DFT results

orthorhombic In2GaP3 (Imm2) / HSE06@PBE / calculated E_gap 1.6 eV